Computed values

* KCu₂MnO₆ (space group R3̄): r2SCAN+U max. atomic moment 2.64 μB, magnetisation μ0M 0.00 T, absolute DOS spin polarization at EF 100 %, energy of the lowest non-ferromagnetic order relative to the ferromagnetic state -58.6 meV per magnetic atom
* LaUO₄ (space group R3̄m): r2SCAN meta-GGA max. atomic moment 0.85 μB, magnetisation μ0M 0.00 T, energy of the lowest non-ferromagnetic order relative to the ferromagnetic state -2 meV per magnetic atom
* CrAlGe (space group Fdd2): r2SCAN meta-GGA max. atomic moment 2.71 μB, magnetisation μ0M 0.00 T, absolute DOS spin polarization at EF 0.0 %, energy of the lowest non-ferromagnetic order relative to the ferromagnetic state -65 meV per magnetic atom; vs expt.: CrAlGe (TiSi2 type, Fddd): saturation moment per atom 0.137 μB (5 K, spontaneous moment)
* KBaFe₂O₆ (space group R3̄m): r2SCAN+U max. atomic moment 3.88 μB, magnetisation μ0M 0.37 T, energy of the lowest non-ferromagnetic order relative to the ferromagnetic state -27.7 meV per magnetic atom
* Nb₄VSn₂Si (space group I4/mcm): r2SCAN meta-GGA max. atomic moment 1.66 μB, magnetisation μ0M 0.00 T, absolute DOS spin polarization at EF 0.0 %, energy of the lowest non-ferromagnetic order relative to the ferromagnetic state -141 meV per magnetic atom
* AcTe (space group Pm3̄m): DFT (PBE) max. atomic moment 0.13 μB, magnetisation μ0M 0.05 T, absolute DOS spin polarization at EF 2 %, energy of the lowest non-ferromagnetic order relative to the ferromagnetic state 9 meV per magnetic atom
* CeMn₂Ge₂ (space group I4/mmm): r2SCAN meta-GGA max. atomic moment 3.65 μB, magnetisation μ0M 0.00 T, absolute DOS spin polarization at EF 0.0 %; vs expt.: saturation moment per atom 0.62 μB (ThCr2Si2 type, powder, 4.2 K, at 20 kOe, Faraday method)
* GdTeI (space group Pmmn): r2SCAN+rVV10 max. atomic moment 7.02 μB, magnetisation μ0M 0.00 T, energy of the lowest non-ferromagnetic order relative to the ferromagnetic state -4 meV per magnetic atom
* PbLu₃V₄O₁₆ (space group I4̄2d): r2SCAN meta-GGA max. atomic moment 0.18 μB, magnetisation μ0M 0.04 T
* UZrCo₂ (space group Fm3̄m): r2SCAN meta-GGA max. atomic moment 2.24 μB, magnetisation μ0M 0.15 T, absolute DOS spin polarization at EF 40 %, energy of the lowest non-ferromagnetic order relative to the ferromagnetic state -94 meV per magnetic atom
* Nb₂MoB₆ (space group P6/mmm): r2SCAN meta-GGA (remark: the magnetic order is undecided) max. atomic moment 0.35 μB, magnetisation μ0M 0.07 T, absolute DOS spin polarization at EF 6 %, energy of the lowest non-ferromagnetic order relative to the ferromagnetic state -2.7 meV per magnetic atom
* BaHo₃Ir₃ (space group P4/nmm): r2SCAN meta-GGA (remark: 4f moments left out; the magnetic order is undecided) max. atomic moment 0.16 μB, magnetisation μ0M 0.02 T, absolute DOS spin polarization at EF 17 %, energy of the lowest non-ferromagnetic order relative to the ferromagnetic state 2 meV per magnetic atom
* NpPd2Si2 (space group I4/mmm): r2SCAN meta-GGA max. atomic moment 3.72 μB, magnetisation μ0M 0.00 T, absolute DOS spin polarization at EF 0.0 %, energy of the lowest non-ferromagnetic order relative to the ferromagnetic state -27 meV per magnetic atom
* TiCuH (space group P4/nmm): r2SCAN meta-GGA max. atomic moment 0.32 μB, magnetisation μ0M 0.00 T, absolute DOS spin polarization at EF 0.0 %, energy of the lowest non-ferromagnetic order relative to the ferromagnetic state -7 meV per magnetic atom
* MnVO₅ (space group Cm): r2SCAN+U (remark: the magnetic order is undecided) max. atomic moment 1.74 μB, magnetisation μ0M 0.26 T, energy of the lowest non-ferromagnetic order relative to the ferromagnetic state 2 meV per magnetic atom
* BaFeO₄ (space group I4₁/amd): r2SCAN+U max. atomic moment 1.39 μB, magnetisation μ0M 0.00 T, energy of the lowest non-ferromagnetic order relative to the ferromagnetic state -7 meV per magnetic atom